When tetrakis(dimethylamido)hafnium adsorbed on a full inhibitor layer of phenol (bound by phenol → C6H5O* + ½ H2; 2.7 per nm²), less one molecule per cell, on bare W(110) (1.48 nm² cell, gas at 10 Pa) is calculated with transition-state theory on rev-vdW-DF2//r2SCAN+rVV10 (remark: not checked against measurements; its electronic state is in doubt; with estimated vibrations), the log10 of the equilibrium fractional coverage by the intact molecule at 250 °C, ignoring reactions is -7.7.
When the reaction C2H5S* + H2O → EtSH + OH* at a full inhibitor layer of ethanethiol (bound by EtSH + OH* → C2H5S* + H2O; 3.3 per nm²) on amorphous HfO2 surface bearing 6.7 OH groups per nm² (cell footprint 1.19 nm²) is calculated with rev-vdW-DF2//r2SCAN+rVV10 (remark: r2SCAN+rVV10 missed its lab check on layers' densities and losses; one patch of a glass that a learned potential made; the reference surface relaxed to a lower form; the saddle may be that of another motion), the energy barrier with respect to the adsorbed state is 0.64 eV and the transition-state level, with the zero of energy at the separated reactants is 0.07 eV.